First-principles data

Compound; Space group; Method; Calculated Eg^SOC [eV]
sodium neptunium tin telluride (Na3NpSn2Te6); C2/m; r2SCAN+rVV10; 0.00